AlNaH4 [Cmcm] / DFT-r2SCAN / mean electronic relative permittivity 2.676 / long-wavelength refractive index (mean over directions) 1.636
Al2STe2 [Imm2] / DFT-r2SCAN / mean electronic relative permittivity 5.915 / long-wavelength refractive index (mean over directions) 2.432
WLi3O3F3 [R3] / DFT-PBEsol / mean electronic relative permittivity 2.905 / long-wavelength refractive index (mean over directions) 1.704 / birefringence (extraordinary less ordinary index) -0.120
Zn2Pb3Te5 [I-4m2] / AK13 / mean electronic relative permittivity 7.654 / long-wavelength refractive index (mean over directions) 2.767
La2STeH2 [P-3m1] / DFT-r2SCAN / mean electronic relative permittivity 7.697 / long-wavelength refractive index (mean over directions) 2.774 / birefringence (extraordinary less ordinary index) -0.023
Hf3SnO8 [Immm] / DFT (LDA) / mean electronic relative permittivity 4.614 / long-wavelength refractive index (mean over directions) 2.148
GaCsSe2 [C2/c] / r²SCAN+D3(BJ)-ATM / mean electronic relative permittivity 3.986 / long-wavelength refractive index (mean over directions) 1.996
ordered CuGa0.5Al0.5Se1.5S0.5 [P1] / DFT-PBEsol (remark: doubtful) / mean electronic relative permittivity 9.380 / long-wavelength refractive index (mean over directions) 3.063
GaCs2Cl5 [I4mm] / r²SCAN+D3(BJ)-ATM / mean electronic relative permittivity 2.533 / long-wavelength refractive index (mean over directions) 1.592 / birefringence (extraordinary less ordinary index) -0.035
ordered MgAl0.25Ga0.75AsO [P1] / r²SCAN+D3(BJ) / mean electronic relative permittivity 7.061 / long-wavelength refractive index (mean over directions) 2.657
ThMgN2 [Pmmn] / DFT-PBEsol (remark: doubtful) / mean electronic relative permittivity 7.625 / long-wavelength refractive index (mean over directions) 2.761
Al2CO [P-4m2] / DFT-PBEsol (remark: doubtful) / mean electronic relative permittivity 5.690 / long-wavelength refractive index (mean over directions) 2.385 [lab value: Al2CO (hexagonal, P63mc): refractive index = 2.16 (at 589 nm, along c)]
ordered MgSn0.5Ge0.5N2 [Pmn21] / DFT (LDA) / mean electronic relative permittivity 5.523 / long-wavelength refractive index (mean over directions) 2.350
Bi2OTe2 [C2/m] / HLE16 (remark: doubtful) / mean electronic relative permittivity 11.24 / long-wavelength refractive index (mean over directions) 3.353
AgLi3Ba4As4 [Imm2] / DFT-r2SCAN (remark: doubtful) / mean electronic relative permittivity 8.605 / long-wavelength refractive index (mean over directions) 2.933
Ba2H3Br [P-3m1] / DFT-PBEsol / mean electronic relative permittivity 4.563 / long-wavelength refractive index (mean over directions) 2.136 / birefringence (extraordinary less ordinary index) -0.121